| crystal | system | functional | remark | average ECN of Nd | average bond length around neodymium [angstrom] | average atoms-in-molecules (AIM) charge on neodymium [e] | shortest Nd–Nd distance [angstrom] | separation of the closest Nd–V_O pair [angstrom] | bond-vector change averaged over bonds far from the dopants [angstrom] |
|---|---|---|---|---|---|---|---|---|---|
| a free-standing (101) film of 6 cation layers cut from tetragonal (P42/nmc) ZrO2 | indexed on a 3.6 × 3.6 × 5.2 Å cell, bare, doped with 2 Nd for Zr and 1 O vacancy per 45 Å² cell, dopants in the middle layers | r2SCAN+rVV10 | not checked against measurements; the doped film is only metastable | 7.75 | 2.405 | 2.17 | 3.59 | 4.05 | 0.15 |